TASK gives oxygen vacancy near the a-HfO2/a-SiO2 interface (distance from interface 1 into the amorphous HfO2: 1.2 Å) (remark: one site in one model; a metastable level in HSE06; the same calculation in HSE06 missed its lab check) a (+1/0) charge transition level above the VBM of amorphous HfO2 of 3.35 eV. r²SCAN+rVV10 predicts that tricarbonyl(cycloheptatriene)molybdenum adsorbed on a full inhibitor layer of butanal (bound by butanal → C4H7O* + ½ H2; 5.6 per nm²), less one molecule per cell, on pristine (100) surface of TiN (supercell area of 1.78 nm²) has a shortest carbon–hydrogen distance, from the molecule to an inhibitor of 2.58 angstrom, an elevation of the precursor's Mo above the highest non-hydrogen atom of the undisturbed layer of 1.5 angstrom and an adsorbate net charge from Bader analysis of -0.01 e. ωB97M-V//ωB97X-D3(BJ) predicts that the gas-phase dissociation Ta(NEt)H3⁻ → TaH3⁻ + NEt (remark: not checked against measurements) has an energy change on dissociation at 0 K of 6.35 eV. RPBE//rev-vdW-DF2 gives an adlayer of CH3O on Ni/Si-terminated NiSi(010) (axes b < a < c) (1.16 nm² cell) (remark: not checked against measurements; the surface itself rearranges) an E_f/adsorbate (mean) at 8.7 per nm², gas references CH4, H2O and H2 of 1.03 eV and an E_f/adsorbate (mean) at 9.5 per nm², gas references CH4, H2O and H2 of 1.20 eV. rev-vdW-DF2//r²SCAN+rVV10 predicts that the reaction O-H* + MoCl5 → O-MoCl4* + HCl at a full inhibitor layer of pivalic acid (bound by tBuCOOH + OH* → C5H9O2* + H2O; 3.6 per nm²), less one molecule per cell, on a-Al2O3 (7.2 OH/nm²) (supercell area of 1.11 nm²) (remark: not checked against measurements; from a constrained structure, not a true saddle; one patch of a glass that a learned potential made; the slab has a lower form; the true top may be higher) has an apparent activation energy relative to the separated reactants of 0.42 eV, an activation barrier relative to the adsorbed state of 1.12 eV and a TS energy on the inhibited surface relative to that on the uninhibited surface, each at its best site of 1.43 eV. scalar-relativistic PBE0 gives an isolated pair of neutral Ga and Os atoms (lowest electronic state found, head-on collision, by centre-of-mass energy) (remark: not checked against measurements) a minimum approach distance at an energy of 300 eV of 0.886 angstrom, a minimum approach distance at an energy of 1000 eV of 0.663 angstrom and a minimum approach distance at an energy of 3000 eV of 0.4894 angstrom. r²SCAN + T-matrix and Boltzmann transport gives a substitutional Sb impurity at the Ga site (Sb_Ga) in corundum-type Ga2O3 (uncharged defects at 1E20/cm3, mean over crystal directions) (remark: this method missed its lab check) a reduction in lattice thermal conductivity at room temperature of 14 % and a Δ(1/κ) at room temperature of 10 m K/kW. RPBE on rescaled r²SCAN geometries gives a free-standing 0.67 nm thick (110) film of Rh [Fm-3m] (5 atomic layers) (remark: not checked against measurements) an excess energy with respect to bulk at 0 K of 0.553 eV/atom and an excess energy normalized by the nominal surface area at 0 K of 2.11 J/m².